DFT results

compound, case, theory, remark, shortest In-S distance (In with 6 neighbors) [Å], longest In-S distance (In with 6 neighbors) [Å], shortest In-S distance (In with 4 neighbors) [Å], longest In-S distance (In with 4 neighbors) [Å]
In2S3 monolayer (α-In2Se3 prototype), "at -2% biaxial strain, uniform polarization reversal at fixed lattice, at the transition state", r2SCAN+rVV10, not checked against measurements, 2.50, 2.87, 2.39, 2.51